Ru5Pd2Si2Ge2 in P3m1 / PET-OMat-S (machine-learned potential) / c44 19.96 GPa / Poisson's ratio ν_H in the Hill approximation 0.414 / polycrystalline longitudinal sound velocity 4.899 km s⁻¹ / transverse acoustic velocity v_T in polycrystalline form 1.880 km s⁻¹ / Θ_D (elastic) 257.5 K
Li3VO4 in I-42m / PET-OMat-S (machine-learned potential) / c44 51.09 GPa / Poisson's ratio ν_H in the Hill approximation 0.251 / polycrystalline longitudinal sound velocity 6.728 km s⁻¹ / transverse acoustic velocity v_T in polycrystalline form 3.881 km s⁻¹ / Θ_D (elastic) 577.5 K
SnPb4S3Se2 in I4/mmm / DFT-PBEsol / c44 18.11 GPa / Poisson's ratio ν_H in the Hill approximation 0.266 / polycrystalline longitudinal sound velocity 3.601 km s⁻¹ / transverse acoustic velocity v_T in polycrystalline form 2.034 km s⁻¹ / Θ_D (elastic) 226.2 K
Cs2CeBr6 in P-3m1, using the Cs2CeCl6 cell parameters / PET-OMat-S (machine-learned potential) / c44 5.92 GPa / Poisson's ratio ν_H in the Hill approximation 0.324 / polycrystalline longitudinal sound velocity 2.586 km s⁻¹ / transverse acoustic velocity v_T in polycrystalline form 1.319 km s⁻¹ / Θ_D (elastic) 133.9 K
Hf2NiRh in P4/mmm / PET-OMat-S (machine-learned potential) / c44 48.16 GPa / Poisson's ratio ν_H in the Hill approximation 0.437
NiCu4 in P42/m / EAM (force field) / c44 87.44 GPa / Poisson's ratio ν_H in the Hill approximation 0.311 / polycrystalline longitudinal sound velocity 4.875 km s⁻¹ / transverse acoustic velocity v_T in polycrystalline form 2.553 km s⁻¹ / Θ_D (elastic) 375.0 K
HfRh in P4/mmm, using the TaRh cell parameters / DFT-PBEsol / c44 60.88 GPa / transverse acoustic velocity v_T in polycrystalline form 1.893 km s⁻¹ / Θ_D (elastic) 256.3 K; vs experimental value: unstrained HfRh (phase not stated): Debye temperature = 270 K (calorimetric, annealed 3 h at 1600 °C, low-temperature specific heat)
TaAu3 in P-6m2 / EAM (force field) / c44 14.17 GPa / Poisson's ratio ν_H in the Hill approximation 0.454 / polycrystalline longitudinal sound velocity 3.008 km s⁻¹ / transverse acoustic velocity v_T in polycrystalline form 0.875 km s⁻¹ / Θ_D (elastic) 114.4 K